Computed values

Crystal, Case, Functional, Quadrupole coupling constant CQ(²⁷Al) [MHz], Voronoi spin population of the atom [electrons]
w-aluminum nitride, "Hf–Be defect pair (HfAl–BeAl), charge -1, spin 1/2, about C1 symmetry, nucleus: Al with 4 N at 1.87 to 1.90 Å, 5.41 Å from the atom with the most spin", PBEsol on HSE06 geometries, 1.96, 0.008
α-aluminium oxide, "Cu–C defect pair (Cuᵢ–C(O)), charge +1, spin 1, about C1 symmetry, nucleus: Al with 5 O at 1.84 to 2.04 Å and 1 C at 2.02 Å, 2.02 Å from the atom with the most spin", r²SCAN on HSE06 geometries, -9.00, 0.025